HfTiNbN3 (P3m1, no. 156); PET-MAD-S 1.6 (machine-learned potential); mean atomic volume: 10.7 Å³ per atom
BiSbSeTe2, nanosheet; PBE; harmonic mean of the directional hole effective masses: 0.311 m_e
MgSnO2 (Imma), Imm2 order; SevenNet-l3i5 (machine-learned potential); energy relative to the ordered Imma structure: 0.000 meV/atom
Ag5FI4 (I4/mmm, no. 139); PBE+D3(BJ) (remark: doubtful: it includes the strain energy of another functional's geometry); formation energy: -0.40 eV atom⁻¹